First-principles data

crystal  space group  case  functional  remark  result
VSeCl  C2/m  -  PBEsol+DMFT  -  maximum PM-phase persistent d-shell moment 1.064 μB; largest instantaneous d-shell moment m_inst 2.063 μB; QP mass enhancement 2.478
ZrRuNiGa  F-43m  -  PBEsol+DMFT  -  maximum PM-phase persistent d-shell moment 0.113 μB; largest instantaneous d-shell moment m_inst 1.456 μB; QP mass enhancement 1.230
Mo2Si  I4/mcm  -  PBEsol+DMFT  -  maximum PM-phase persistent d-shell moment 0.115 μB; largest instantaneous d-shell moment m_inst 1.762 μB; QP mass enhancement 1.117
MnZn5  Cmmm  -  PBEsol+DMFT  -  maximum PM-phase persistent d-shell moment 2.662 μB; largest instantaneous d-shell moment m_inst 2.965 μB
Ti3Zr  P-6m2  -  PBEsol+DMFT  -  maximum PM-phase persistent d-shell moment 0.142 μB; largest instantaneous d-shell moment m_inst 1.668 μB; QP mass enhancement 1.157
Cu2Sb-type MnAlGe  -  -  PBEsol+DMFT  -  maximum PM-phase persistent d-shell moment 2.095 μB; largest instantaneous d-shell moment m_inst 2.678 μB
Ru2Pt  I4/mmm  -  PBEsol+DMFT  -  maximum PM-phase persistent d-shell moment 0.100 μB; largest instantaneous d-shell moment m_inst 1.596 μB; QP mass enhancement 1.179
wolframite-type NiMoO4  P2/c  +1.2% uniaxial strain along [100]  PBEsol+DMFT  not the ground state  maximum PM-phase persistent d-shell moment 1.836 μB; largest instantaneous d-shell moment m_inst 1.887 μB
Fe4Ir  I4/m  under uniaxial strain of +3% in the [110] direction  PBEsol+DMFT  -  maximum PM-phase persistent d-shell moment 2.226 μB; largest instantaneous d-shell moment m_inst 2.589 μB
InRu2Al3  P4/mmm  -  PBEsol+DMFT  -  maximum PM-phase persistent d-shell moment 0.070 μB; largest instantaneous d-shell moment m_inst 1.372 μB; QP mass enhancement 1.095
Cu2CoSiSe4  I-42m  -  PBEsol+DMFT  -  maximum PM-phase persistent d-shell moment 2.784 μB; largest instantaneous d-shell moment m_inst 2.840 μB
Ti3SO5  P31m  -  PBEsol+DMFT  -  maximum PM-phase persistent d-shell moment 0.000 μB; largest instantaneous d-shell moment m_inst 1.214 μB
Ru3Ir2Ag  P3m1  -  PBEsol+DMFT  -  maximum PM-phase persistent d-shell moment 0.172 μB; largest instantaneous d-shell moment m_inst 1.601 μB; QP mass enhancement 1.151
Ta3NbTi2C6  P3m1  -  PBEsol+DMFT  -  maximum PM-phase persistent d-shell moment 0.042 μB; largest instantaneous d-shell moment m_inst 1.652 μB; QP mass enhancement 1.035
Ta2VPt  P4/mmm  -  PBEsol+DMFT  -  maximum PM-phase persistent d-shell moment 0.196 μB; largest instantaneous d-shell moment m_inst 1.770 μB; QP mass enhancement 1.088
Nb3Zn2In  P4/mmm  -  PBEsol+DMFT  -  maximum PM-phase persistent d-shell moment 0.104 μB; largest instantaneous d-shell moment m_inst 1.757 μB; QP mass enhancement 1.119
Ta2NbAsP2  Amm2  -  PBEsol+DMFT  -  maximum PM-phase persistent d-shell moment 0.000 μB; largest instantaneous d-shell moment m_inst 1.717 μB; QP mass enhancement 1.031
normal spinel ZnV2O4  -  -  PBEsol+DMFT  not the ground state  maximum PM-phase persistent d-shell moment 1.914 μB; largest instantaneous d-shell moment m_inst 2.134 μB
VO  P4/nmm  applied [100]–[001] shear of +2.25%  PBEsol+DMFT  -  maximum PM-phase persistent d-shell moment 0.511 μB; largest instantaneous d-shell moment m_inst 1.788 μB; QP mass enhancement 1.763
Zr3CoZn2  P4/mmm  -  PBEsol+DMFT  not the ground state  maximum PM-phase persistent d-shell moment 0.519 μB; largest instantaneous d-shell moment m_inst 1.532 μB; QP mass enhancement 1.334
NbAl5  Amm2  -  PBEsol+DMFT  -  maximum PM-phase persistent d-shell moment 0.068 μB; largest instantaneous d-shell moment m_inst 1.734 μB; QP mass enhancement 1.045
Ti2SiGe  Cmmm  -  PBEsol+DMFT  -  maximum PM-phase persistent d-shell moment 0.136 μB; largest instantaneous d-shell moment m_inst 1.610 μB; QP mass enhancement 1.151
Ta2W2Mo  I4mm  -  PBEsol+DMFT  -  maximum PM-phase persistent d-shell moment 0.042 μB; largest instantaneous d-shell moment m_inst 1.719 μB; QP mass enhancement 1.015
Ti3IrAgIn3  P-6  -  PBEsol+DMFT  -  maximum PM-phase persistent d-shell moment 0.234 μB; largest instantaneous d-shell moment m_inst 1.648 μB; QP mass enhancement 1.202
CsCo2P2  I4/mmm  under uniaxial strain of -0.8% in the [001] direction  PBEsol+DMFT  -  maximum PM-phase persistent d-shell moment 0.117 μB; largest instantaneous d-shell moment m_inst 1.396 μB; QP mass enhancement 1.247
MoGeO2  C2/m  -  PBEsol+DMFT  -  maximum PM-phase persistent d-shell moment 0.117 μB; largest instantaneous d-shell moment m_inst 1.633 μB; QP mass enhancement 1.123
CaMnRhP2  I-4m2  -  PBEsol+DMFT  -  maximum PM-phase persistent d-shell moment 0.418 μB; largest instantaneous d-shell moment m_inst 1.971 μB; QP mass enhancement 1.357
ScRhPtIn  I-4m2  -  PBEsol+DMFT  -  maximum PM-phase persistent d-shell moment 0.028 μB; largest instantaneous d-shell moment m_inst 1.161 μB; QP mass enhancement 1.034
TiPtNiZn  I-4m2  -  PBEsol+DMFT  -  maximum PM-phase persistent d-shell moment 0.103 μB; largest instantaneous d-shell moment m_inst 1.622 μB; QP mass enhancement 1.267
Hf4PtPd  P4/mmm  -  PBEsol+DMFT  -  maximum PM-phase persistent d-shell moment 0.018 μB; largest instantaneous d-shell moment m_inst 0.807 μB; QP mass enhancement 1.004
CrAlS3  Cmc21  -  PBEsol+DMFT  -  maximum PM-phase persistent d-shell moment 3.130 μB; largest instantaneous d-shell moment m_inst 3.332 μB
CaYNi2As2  P-3m1  -  PBEsol+DMFT  -  maximum PM-phase persistent d-shell moment 0.068 μB; largest instantaneous d-shell moment m_inst 0.946 μB; QP mass enhancement 1.260